Computed values

formula; symmetry; case; functional; calculated smallest direct gap [eV]
Cd₂Pb₃Se₅; C2/m; (010) face, 12.0 Å film; PBEsol; 0.963
MoSSe; Cm; sheet, 2 layers; HSE06@PBE; 1.903